We ran r2SCAN on a freestanding (001) thin film (t = 1.19 nm) of PtSi (platinum silicide) in Pnma (slab of 16 atomic layers cleaved to leave Si 0.66 Å above the underlying Pt plane on each face) (remark: this method missed its lab check on elements' work functions) and found that its WF is 4.82 eV.